In0.875Ga0.125As/Al0.6875Ga0.3125As0.5Sb0.5 heterojunction, pseudomorphic on InP(001) by HSE06+SOC → electron barrier from the first layer into the second 1.19 eV, hole barrier from the first layer into the second -0.00141 eV, theoretical first layer's gap 0.369 eV, theoretical second layer's gap 1.56 eV
P4_2/mnm SnO2(110) with an I4/mmm CaO2(001) overlayer by r2SCAN+rVV10 → work of separation 0.719 J/m², shortest distance across 2.34 Å, interface dipole -0.654 eV